Simulation summary

[HSE06//r2SCAN+rVV10] F-covered AlN(0001) having three F atoms for each four uppermost Al, at an adsorbed HF coverage of 4.0 nm⁻², removal of one surface atom as NH3(g), simulation cell with a 1.00 nm² cross-section parallel to the surface (remark: not checked against measurements; a rebuilt layer, which a real surface needn't reach; an upper bound; the polar slab has an unscreened field): ΔE_removal at the most favorable site found, with any ligands drawn from the surface = 2.47 eV